## BiInO3 (bismuth indate) (space group R3c)
r²SCAN results
conduction-band density of states effective mass: 2.49 mₑ
effective electron mass mn* in the direction of lowest mass: 0.80 mₑ
m*e along the heaviest axis: 1.42 mₑ
vertical energy gap from the conduction band edge to the next band up: 1.03 eV
DOS effective mass md* for holes: 12.60 mₑ
minimum eigenvalue of the hole effective-mass tensor: 2.79 mₑ

## Mo3NiB3 (space group Cmcm)
r²SCAN+rVV10, from the Fermi surface results
average Drude plasma frequency: 3.82 eV